First-principles data

Within r²SCAN, Co on Al's site in YAG (Y3Al5O12) (Ia-3d) (on the 16a site with 6 O neighbours at a mean 1.92 Å) is found to have a Bader charge of the Co atom in charge state +1 of 1.74 e, a Bader charge of the Co atom in charge state 0 of 1.54 e, a Bader charge of the Co atom in charge state -1 of 1.38 e and a Bader charge of the Co atom in charge state -2 of 0.88 e.
Within r²SCAN, Ga-site Co (Co_Ga) in CuAu-ordered Ga₀.₅Al₀.₅As (an ordered alloy) (remark: this charge state isn't settled) is found to have a Bader charge of the Co atom in charge state 0 of 0.52 e.